Computed values

| crystal | case | theory | remark | ΔH(298 K) relative to separated reactants [kJ/mol] |
|---|---|---|---|---|
| product complex of the gas-phase abstraction Ru(acac)2(CO)2 + OH → Ru(CH3C(O)CHC(CH2)O)(acac)(CO)2 + H2O | doublet; acac: acetylacetonate | r2SCAN-D4//ωB97X-D3(BJ) | not checked against measurements | -136.9 |
| pre-reactive complex for the protonolysis reaction Ti(CH3O)Cl3 + CH3OH → Ti(CH3O)2Cl2 + HCl in the gas phase | singlet state | PBE0-D3(BJ)//ωB97X-D3(BJ) | not checked against measurements | -48.4 |